DFT results

Lu2MoO6 (I-42m) / r2SCAN / powder d_eff 1.50 pm/V / max. d_SHG (all polarizations parallel) 2.05 pm/V / Miller's ratio 0.056 pm/V
La3Zn3SbSi2O14 (P321) / r2SCAN / powder d_eff 1.51 pm/V / max. d_SHG (all polarizations parallel) 2.18 pm/V / Miller's ratio 0.087 pm/V